DFT-r2SCAN run on In6P5As (space group C222), -1.2% biaxial strain in the (001) plane finished: conduction-band effective mass = 0.07 m_e